DFT results

According to DFT (r2SCAN), La₆Au₅Zn in Immm has a volume of 26.8 Å3/atom.

At the r2SCAN+U level, CuRh₃O₆ in R3 shows a volume of 10.4 Å3/atom.

At the r2SCAN+U level, K2ZnNiF6 in Fm-3m shows a volume of 13.1 Å3/atom.

According to DFT (r2SCAN), Y₃HfNi₈ in R3m has a volume of 14.6 Å3/atom.

At the DFT (r2SCAN) level, PdPt₂Ag₆ in C2/m shows a volume of 16.6 Å3/atom.

At the DFT (r2SCAN) level, Ca₂Pd₄Ge₃As in P-4m2 shows a volume of 19.0 Å3/atom.

At the r2SCAN+rVV10 level, Sm(OH)2Br in P21/m shows a volume of 12.8 Å3/atom.

According to r2SCAN+rVV10, La₄As₃S in Cmmm has a volume of 28.4 Å3/atom.